Task: estimate the r2SCAN with semicore states result for a Zn atom (bonded to 4 O at 1.87 to 2.18 Å) in amorphous InGaZnO4 of low density (4.75 g/cm³) (defect-free, quenched sample 2) (remark: such values missed their lab check; a learned potential made the glass).
Answer: C_Q(⁶⁷Zn) 32.6 MHz